DFT results

With HSE06+BSE, we obtain for ordered Mg0.5Zn0.5O (R3m) (at 4 gigapascals) a refractive index at 589 nm with excitons of 2.008. Calculations on Cu2 Ge1 Hg1 S2 Te2 (C2) ((010) plane strained biaxially by -1%) with DFT (r2SCAN) yield a longest distance from Te to its first shell of neighbours of 2.796 Å and a strain normal to the (010) plane of 1.233 %.